Computed values

[PBEsol ΔSCF on r2SCAN+rVV10 geometries] bare Cu(100) slab, surface Cu atom (bonded to H and 8 Cu; level with the adsorbate-free surface's top heavy atom) beside reacted SiH3(NiPr2) (split into C6H16NSi (on Cu) and H (on Cu)), areal coverage of 0.99 per square nanometer (remark: its lab check passed, but had no case like this; other products may be lower): Cu 2p3/2 core-level binding energy relative to E_F (calibrated against one experimental peak) = 932.70 eV, XPS chemical shift of Cu 2p3/2 from the substrate component = -0.11 eV